Computed values

## orthorhombic HgPbS₂ (No. 26)
PBEsol results
remark: without LO-TO splitting
ω_max(Γ): 295 1/cm

## rhombohedral Nb₂Mg₃ (No. 166)
r²SCAN results
remark: without LO-TO splitting
ω_max(Γ): 268 1/cm

## tetragonal AlMnMo (No. 107)
MACE-MPA-0 (machine-learned potential) results
remark: without LO-TO splitting
ω_max(Γ): 317 1/cm

## rhombohedral Cu₃NiMg₂ (No. 166)
SevenNet-0 (machine-learned potential) results
remark: without LO-TO splitting
ω_max(Γ): 294 1/cm

## Ti8Mo2NiPt (I4/mmm), +1.5% biaxial strain in the (100) plane
PET-OMAD-S (machine-learned potential) results
remark: without LO-TO splitting
ω_max(Γ): 273 1/cm

## tetragonal Ba₂STe (No. 123)
PBEsol results
remark: without LO-TO splitting
ω_max(Γ): 135 1/cm

## triclinic GaAuTe₂ (No. 1), (001) biaxial strain, ε = -1%
rVV10 results
remark: without LO-TO splitting
ω_max(Γ): 220 1/cm

## orthorhombic Hg₃SnSe₂Te₂ (No. 42)
r²SCAN results
remark: without LO-TO splitting
ω_max(Γ): 131 1/cm

## rhombohedral InBNP (No. 160)
PBEsol results
remark: without LO-TO splitting
ω_max(Γ): 953 1/cm

## Zr5Al (Cmmm)
PBEsol results
remark: without LO-TO splitting
ω_max(Γ): 252 1/cm

## cubic Co₄AgNb (No. 216), constrained to the NbAgCu₄ lattice
PBEsol results
remark: without LO-TO splitting
ω_max(Γ): 332 1/cm

## orthorhombic ZnPb₂O₃ (No. 71)
LDA results
remark: without LO-TO splitting
ω_max(Γ): 533 1/cm